Within r2SCAN meta-GGA, Ag₂SrBSe₄ (No. 23) is found to have an Ag 4d PDOS at E_F (states/eV/Ag atom) of 0.26, a Sr 4d PDOS at E_F (states/eV/Sr atom) of 0.066, a B 2p PDOS at E_F (states/eV/B atom) of 0.061 and a Se 4p PDOS at E_F (states/eV/Se atom) of 0.51.